When hexagonal scandium selenite (Sc2(SeO3)3) in No. 176 is calculated with DFT (r2SCAN), the mass density is 3.51 g/cm3, the decomposition energy ΔE_d (compound minus competing phases) is -32 meV per atom and the cohesive energy (E_coh) is 4.88 eV per atom.
We ran r2SCAN+rVV10 with HSE06 band edges on the Sr3SiO5(101)/SnO2(110) heterointerface and found that its valence-band offset (Sr3SiO5 minus SnO2) is 1.36 eV and its conduction-band offset (Sr3SiO5 minus SnO2) is 4.12 eV.
When MgCu2(110)/AlAs(110) is calculated with r2SCAN+rVV10, the shortest interatomic distance across the interface is 2.39 Å and the interfacial dipole is -0.314 eV.
We ran r2SCAN+rVV10 with HSE06 band edges on a film of CuAl2(110) on In4Se3(010) (remark: this method failed a lab check: a barrier's change between two metals on one substrate) and found that its electron Schottky barrier is 0.326 eV and its hole Schottky barrier is 0.298 eV.
We ran r2SCAN+rVV10 with HSE06 band edges on a PtSeS/MoSeS heterobilayer (remark: this method failed a lab check: barrier for holes) and found that its valence-band offset (MoSeS minus PtSeS) is 0.394 eV.
When P42/mnm ZnSb2O6(100) on P42/mnm SnO2(100) is calculated with r2SCAN+rVV10 with HSE06 band edges, the valence-band offset (ZnSb2O6 minus SnO2) is -0.0862 eV and the conduction-band offset (ZnSb2O6 minus SnO2) is -0.127 eV.
We ran DFT (r2SCAN) on wurtzite-derived zinc silicon nitride and found that its net spin moment is 0.0 μ_B/atom.
We ran a dielectric-dependent hybrid+SOC on the interface of KTaO3 with YScO3 on KTaO3(001) and found that its valence-band offset (KTaO3 minus YScO3) is -0.0436 eV, its calculated energy gap of KTaO3 is 3.77 eV and its calculated energy gap of YScO3 is 6.53 eV.
We ran r2SCAN+rVV10 on RbErS2(10-14)/InP(110) and found that its work of separation is 0.637 J m-2, its shortest interatomic distance across the interface is 2.62 Å and its interfacial dipole is -1.29 eV.
When P63/mmc AuSn(10-10) on Pm-3m SrTiO3(100), fit 2 is calculated with r2SCAN+rVV10, the shortest interatomic distance across the interface is 2.11 Å and the interfacial dipole is 2.60 eV.
When ZrTe5(021)/BAsO4(100) is calculated with r2SCAN+rVV10 (remark: this method failed a lab check: work of separation), the work of separation is 0.219 J m-2.
When Ge3AsP2 in C2/m is calculated with DFT (r2SCAN), the r2SCAN high-frequency relative permittivity is 11.69.
When the Cu3VS4(100)/CaO2(001) heterointerface is calculated with r2SCAN+rVV10 with HSE06 band edges, the valence-band offset (Cu3VS4 minus CaO2) is 1.71 eV and the conduction-band offset (Cu3VS4 minus CaO2) is -1.40 eV.
We ran a learned potential, on a structure that it relaxed and DFT didn't on Mn4FeCo3 in Immm (partner: Zn(0001), face: (0 0 1)) and found that its interfacial work of adhesion to (0001)-oriented zinc, with both relaxation and energies from an ML potential rather than DFT is 2.99 J m-2 and its wetting ratio with Zn(0001) from a machine-learned potential (structure relaxed with that potential, not with DFT) is 2.481.
We ran DFT (r2SCAN) on hexagonal ordered Hf0.25Ti0.75 in No. 194 (partner: Cu(111), face: (0 0 1)) and found that its work of adhesion at the interface with Cu(111) calculated with the r2SCAN functional is 3.45 J m-2.
When the interface of InP0.875Sb0.125 with Hg0.375Zn0.625Se on InP(110) is calculated with HSE06+SOC, the valence-band offset (InP0.875Sb0.125 minus Hg0.375Zn0.625Se) is 0.448 eV, the calculated energy gap of InP0.875Sb0.125 is 0.959 eV and the calculated energy gap of Hg0.375Zn0.625Se is 1.08 eV.
We ran r2SCAN+rVV10 on P4/mmm PdHg(111) on Fm-3m TiN(100) and found that its work of separation is 1.67 J m-2, its shortest interatomic distance across the interface is 2.13 Å and its V_CPD is 1.88 eV.
When MgGa2GeO6 in P21/c (carriers: electrons) is calculated with HSE06 with spin-orbit coupling where it matters, at 300 K, the conduction-band DOS effective mass from HSE06 is 0.32 m0.
We ran r2SCAN+rVV10 with HSE06 band edges on Na(110) on ZrO2(001) (tetragonal zirconia structure) and found that its electron Schottky barrier is 0.570 eV.
We ran r2SCAN+rVV10 on tetragonal BaCdPF in No. 129 and found that its calculated bandgap is 1.4 eV.
We ran r2SCAN+rVV10 on Na2Te(111)/GaSb(110), coincidence cell 3 and found that its work of separation is 0.230 J m-2, its shortest interatomic distance across the interface is 3.09 Å and its interfacial dipole is -0.641 eV.
When Ag(111)/AlF3(01-12) is calculated with r2SCAN+rVV10 (remark: this method failed a lab check: work of separation), the work of separation is 0.358 J m-2.
When Li3Sb(111)/rhombohedral Al2O3(0001) is calculated with r2SCAN+rVV10, the work of separation is 2.24 J m-2, the shortest interatomic distance across the interface is 2.01 Å and the interfacial dipole is 0.256 eV.
When hexagonal Mo2Ga2C in No. 194 is calculated with DFT (r2SCAN), the net spin moment is 0.0 μ_B/atom.
We ran r2SCAN+rVV10 with HSE06 band edges on a film of LiGa(111) on SiS2(100) (remark: this method failed a lab check: a barrier's change between two metals on one substrate) and found that its electron Schottky barrier is 0.344 eV and its hole Schottky barrier is 3.53 eV.
When Ag(100)/rhombohedral InSe(0001) is calculated with r2SCAN+rVV10 (remark: this method failed a lab check: work of separation), the work of separation is 0.591 J m-2.
We ran r2SCAN+rVV10 with HSE06 band edges on Fm-3m Xe(111) on R-3m Sb2Te3(0001) and found that its valence-band offset (Xe minus Sb2Te3) is -3.29 eV and its conduction-band offset (Xe minus Sb2Te3) is 3.46 eV.
When R32 Ni3Se2(10-11) on Pmn21 Ag3PS4(100) is calculated with r2SCAN+rVV10, the shortest interatomic distance across the interface is 2.21 Å and the interfacial dipole is -0.649 eV.
When tetragonal YSi2(103)/BaGeO3(001) is calculated with r2SCAN+rVV10 (remark: this method failed a lab check: work of separation), the work of separation is 0.679 J m-2.
We ran r2SCAN+rVV10 with HSE06 band edges on the MgAl2O4(111)/Al5C3N(0001) heterointerface and found that its valence-band offset (MgAl2O4 minus Al5C3N) is -2.53 eV and its conduction-band offset (MgAl2O4 minus Al5C3N) is 2.44 eV.
We ran r2SCAN+rVV10 on Cu(111)/BeSiN2(100) and found that its shortest interatomic distance across the interface is 2.08 Å and its interfacial dipole is 0.174 eV.
We ran r2SCAN+rVV10 on Pt(111)/Zn(0001) and found that its work of separation is 3.16 J m-2, its shortest interatomic distance across the interface is 2.47 Å and its V_CPD is 1.63 eV.